Q: What does RPBE-D3//r2SCAN+rVV10 give for MoF6 adsorbed on bare amorphous InGaZnO4 (coverage 0.86 per nm², intact) (remark: not checked against measurements; partly dissociated, with a bond stretched by over 18%; one small patch, and a learned potential made the glass; a bond of the surface opens)?
A: The energy of adsorption, negative when adsorption is favorable is -1.77 eV.